We ran DFT-PBEsol on Cu2Sb (P4/nmm) and found that its c-axis resistivity–mean free path product is 12.23 10⁻¹⁶ Ω m².
We ran DFT (LDA) on AlB₃As₄ (R3m) (under 4 GPa) and found that its computed band gap is 0.0 eV.